First-principles data

Sc5IrGa2 in I4/mmm was studied in PBEsol, where its lowest optical phonon frequency at Γ (imaginary shown as negative) equals 61.66 1/cm.
Ta$_{3}$W$_{3}$Mo$_{2}$ in Immm was studied in PBEsol, where its lowest optical phonon frequency at Γ (imaginary shown as negative) equals 89.86 1/cm.
BiSbOTe$_{2}$ in Cmc2$_{1}$ was studied in MACE-MPA-0+D3(BJ) (machine-learned potential), where its lowest optical phonon frequency at Γ (imaginary shown as negative) equals -67.83 1/cm.
Within PBEsol, La$_{2}$Pd$_{4}$Sn$_{3}$Si in P-4m2 is found to have a lowest optical phonon frequency at Γ (imaginary shown as negative) of 31.27 1/cm.
Within PET-MAD-S 1.6 (machine-learned potential), WNb2Ge2Si4 in C2/m is found to have a lowest optical phonon frequency at Γ (imaginary shown as negative) of 153.3 1/cm.
Within MACE-MPA-0 (machine-learned potential), MgCdZn$_{4}$O$_{6}$ in Cm is found to have a lowest optical phonon frequency at Γ (imaginary shown as negative) of 84.65 1/cm.
PbWF$_{6}$ in I4/m was studied in PBEsol, where its lowest optical phonon frequency at Γ (imaginary shown as negative) equals -29.55 1/cm.
Within PET-OMat-S (machine-learned potential), GdLa₆Se₈ in Fm-3m, #225 is found to have a lowest optical phonon frequency at Γ (imaginary shown as negative) of 61.15 1/cm.
Within MACE-MPA-0 (machine-learned potential), Pb$_{2}$Cd$_{2}$ZnSe$_{5}$ in Cm is found to have a lowest optical phonon frequency at Γ (imaginary shown as negative) of 20.81 1/cm.
Within PBEsol, FrLiHgS2 in I-4m2 is found to have a lowest optical phonon frequency at Γ (imaginary shown as negative) of 40.72 1/cm, a photon energy at which the absorption coefficient reaches 10 μm⁻¹ of 2.366 eV, a reflectivity at 589 nm of 23.37 %, a n at 589 nm of 2.837, an extinction coefficient k at 589 nm of 0.295 and a n at 193 nm of 2.225.
Na2LaSbSe4 in P2/m was studied in PBEsol, where its lowest optical phonon frequency at Γ (imaginary shown as negative) equals 39.37 1/cm.
Within rVV10, C$_{8}$H$_{5}$ClN$_{4}$ in P-1 (under an applied pressure of 3 GPa) is found to have a lowest optical phonon frequency at Γ (imaginary shown as negative) of 38.78 1/cm.
Within SOGGA11, CoWAs$_{2}$ in P6$_{3}$/mmc is found to have a lowest optical phonon frequency at Γ (imaginary shown as negative) of 84.85 1/cm.
ZrAgSb in Pnma was studied in r2SCAN, where its lowest optical phonon frequency at Γ (imaginary shown as negative) equals 45.81 1/cm.
Within PBEsol, RbCuF$_{6}$ in R-3m is found to have a lowest optical phonon frequency at Γ (imaginary shown as negative) of -45.08 1/cm.
Within r2SCAN+D3(BJ), C10H10Cl2HgN6O2 in P-1 (at 1.5 GPa) is found to have a lowest optical phonon frequency at Γ (imaginary shown as negative) of 24.27 1/cm.